Computed values

Sc2MnRh3 (P-3m1) / PBEsol / isotropic aggregate V_S: 2.921 km/s / Debye temperature Θ_D from the average sound velocity: 392.9 K
wurtzite MgTe (P63mc), Ti substituting for Mg, 1 in 24 / r²SCAN+rVV10 / energy of substitution: 1.39 eV
Fe6Co(1 1 0) slab (I4/mmm), 4.0 Å film / r²SCAN / avg. NN distance r_NN: 2.390 Å / height difference between the highest and lowest nuclei in the film: 2.024 Å / min. internuclear distance: 2.348 Å
Zr2Sn(11-20) slab (P63/mmc), 10.0 Å film / HISS (remark: doubtful: it includes the strain energy of another functional's geometry) / E_surf: 1.51 J/m²
LaAuCuGa2 (P4/nmm), (110) surface, 4.3 Å film / r²SCAN+rVV10 / DOS within ~0.2 eV of E_F: 0.745 states/eV per atom
Cr2Hf2C3 (C2/m), (001) surface, 4.8 Å film / PBEsol+DMFT / largest paramagnetic-state d-shell local moment at long times: 0.669 μ_B / largest instantaneous d-shell moment m_inst: 2.038 μ_B / mass enhancement m*/m: 1.535
MoAs2 (C2/m), Al substituting for Mo, 1 in 12 / r²SCAN / DOS within ~0.4 eV of E_F: 0.381 states/eV per atom
La3Ir(1 0 0) slab (Pnma), 11.0 Å film / HSE06 / computed E_g: 0.00 eV
Mn2CuGe (P4/mmm), neutral Cu-on-Mn antisite, 32-atom cell / PBEsol / DOS within ~0.4 eV of E_F: 0.619 states/eV per atom / spin polarisation near the Fermi level: -11.15 % / net μ_spin per cell: 36.71 μ_B / maximum local spin moment: 2.558 μ_B
Nb4B2SnAs (P-6m2) / BEEF-vdW / DOS within ~0.4 eV of E_F: 0.363 states/eV per atom
PbMn2Br6 (C2/m), 2D sheet, 1 layer / LDA / energy of cleavage: 0.13 J/m²
ScIn4N5 (Cm) / PET-OMAD-S (machine-learned potential) / min. optical phonon freq. at Γ (imag. as negative): 89.85 cm⁻¹
MgZrPdZn (F-43m) / PBEsol / DOS within ~0.2 eV of E_F: 0.504 states/eV per atom / avg. Fermi velocity v_F: 3.851 10⁵ m/s / Hill shear modulus: 45.02 GPa / modulus of elasticity (Hill average): 119.4 GPa / second-order elastic constant C11: 147.9 GPa / second-order elastic constant C12: 97.57 GPa
Sr2RhPt3Si4 (P-4m2), neutral native Pt interstitial, 30-atom cell, from the pure elements / AM05 (remark: doubtful: it includes the strain energy of another functional's geometry) / formation energy: 1.67 eV
MgCdSeTe(11-20) slab (R3m), 4.4 Å film / HSE06 / computed smallest direct gap: 3.332 eV
Rb3K2CuP2 (R-3m) / GAM / mean atomic volume: 32.7 A^3/atom